adsorbed Si atom on C11b WSi₂(112) with Si termination, outermost atoms shifted to the lowest-energy configuration found without enlarging the as-cut cell; GGA-PBEsol (remark: not checked against measurements; this form of the face wouldn't be stable in equilibrium; may not be converged with the cell's size); effective formation energy with chemical potentials set by the stoichiometric bulk crystal at 300 °C: 0.10 eV
single Mo vacancy on MoSi₂(103) (C11b structure, Mo/Si termination), ideal truncation of the bulk crystal; GGA-PBEsol (remark: not checked against measurements; uses lower magnetic states in which it wasn't relaxed; this ideal face wouldn't be stable in equilibrium; may not be converged with the cell's size); effective formation energy with chemical potentials set by the stoichiometric bulk crystal at 300 °C: -0.23 eV